First-principles data

Al₃Ba₃SiGe₂H₃ [R3] was studied in PET-OMAD-S (machine-learned potential), where its cell volume per atom equals 20.6 Å³ per atom.